Q: What does r2SCAN+rVV10 give for orthorhombic Ir4NiPd4 (space group Imm2, #44)?
A: The theoretical band gap is 0.00 eV.

Task: estimate the optB88-vdW result for IrRh3 (space group Pm-3m).
Answer: D(E) averaged from about 0.2 eV below to about 0.2 eV above EF 1.229 states/eV per atom and average electron speed at the Fermi level 5.285 10⁵ m/s

Task: estimate the optB86b-vdW+U result for Cu substituting for Cr in InCrBF6 (space group P1) (1 in 4).
Answer: net spin magnetic moment per cell 13 Bohr magnetons and max. atomic spin moment ms 3.818 Bohr magnetons

Task: estimate the BLYP result for monoclinic CsLiCdO2 (space group C2/m, #12).
Answer: theoretical band gap 1.46 eV

Task: estimate the EAM (force field) result for tetragonal Pt4Ni5PdCu2 (space group I4mm, #107).
Answer: volume 12.5 Å³ per atom

Q: What does r2SCAN give for tetragonal HfTaAu (space group P4/nmm, #129)?
A: The lattice constant a is 3.466 Å, the unit-cell edge length c is 9.422 Å, the D_calc is 16.33 g/cm³, the average nearest-neighbor distance ⟨dNN⟩ is 2.838 Å and the closest atom–atom distance is 2.827 Å.

Q: What does HSE06 give for Zn substituting for Li (site 2 of 2) in Li2CoSnS4 (space group Pc) (1 in 8) (remark: doubtful)?
A: The theoretical widest band gap in the vicinity of the Fermi level is 1.037 eV.
In experiments on undoped Li2CoSnS4 (monoclinic, Pc), the band gap is 2.42 eV.

Q: What does HSE06 give for the (101) face of tetragonal RhCu4Zn5 (space group P4/mmm, #123) (8.7 Å film)?
A: The workfunction is 4.22 eV.

Task: estimate the LDA result for hexagonal ZnSe.
Answer: theoretical widest band gap in the vicinity of the Fermi level 1.086 eV and theoretical electronic gap between occupied and empty levels 1.086 eV
When it is measured, the band gap is 2.8 eV (wurtzite, 300 K, direct).

Q: What does PBEsol give for a neutral Ga vacancy (next to 6 Ru and 3 Sc) in ScRuGa (space group P-62m) (27-atom cell, from the pure elements)?
A: The ΔEf is 2.98 eV.

Q: What does SG4 give for orthorhombic In2SnO5 (space group Cmcm, #63)?
A: The conduction-band effective mass is 0.20 m0.

Task: estimate the PBEsol result for the (001) face of tetragonal LiUN2 (space group I41/amd, #141) (16.5 Å film).
Answer: magnetization M 0.25 μB/atom

Task: estimate the r2SCAN result for a neutral Hf vacancy (Vac_Hf) in rhombohedral V2HfTa2C5 (space group R3m, #160) (40-atom cell, from the pure elements).
Answer: ΔEf 5.91 eV

Q: What does PBEsol+DMFT give for the (110) face of cubic TiMn2Al (space group Fm-3m, #225) (6.2 Å film)?
A: The theoretical band gap is 0.00 eV.

Q: What does r2SCAN-L give for a freestanding sheet of monoclinic CdSn2O2Br2 (space group C2/m, #12) (2 layers)?
A: The theoretical smallest direct gap is 2.390 eV.

Q: What does HSE06 give for Au substituting for Pt (Au_Pt) (site 1 of 5) in orthorhombic Pt7Ag5 (space group Pmm2, #25) (1 in 21)?
A: The D(E) averaged from about 0.4 eV below to about 0.4 eV above EF is 0.474 states/eV per atom.